First-principles data

Zr3Pd2Zn9 (space group Immm, no. 71); DFT-r2SCAN; spectral width of the hyperbolic regime 0.00 eV; mean interband ε″ (800–2500 nm) 50
Pd3CrS4 (space group P-43m, no. 215); DFT-r2SCAN; cell volume per atom 22 Å3/atom
Ca3PtAu2 (space group Cmmm, no. 65); DFT-r2SCAN (remark: metallic, and in good metals electrons carry most of the heat); B/G ratio 2.34; speed of longitudinal sound waves 3.32 km s⁻¹; transverse sound velocity 1.73 km s⁻¹; Debye-averaged speed of sound 1.94 km s⁻¹; θ_Debye 204 K; minimum phonon thermal conductivity 0.47 W m-1 K-1
C16H17ClO2Sn (space group Cc, no. 9); r2SCAN+rVV10; E_hull 209 meV/atom; cohesive energy per atom 4.83 eV/atom; ρ_calc 1.69 g cm⁻³; formation energy E_f calculated with spin–orbit coupling (SOC) -0.139 eV/atom